First-principles data

At the CCSD(T)//ωB97X-D3(BJ) level, the gas-phase dissociative electron attachment e⁻ + TeH(OtBu) → TeH⁻ + OtBu (remark: not checked against measurements) shows a thermochemical threshold energy at 0 K of 0.17 eV.